First-principles data

With ωB97X-D3(BJ), we obtain for gaseous Hf(OiPr)3⁻ (singlet, anion of: triisopropoxohafnium) a centre-to-ligand Hf–O distance of 1.955 angstrom, a smallest O–Hf–O bond angle of 119 degrees and a θ_max(O–Hf–O) of 121 degrees.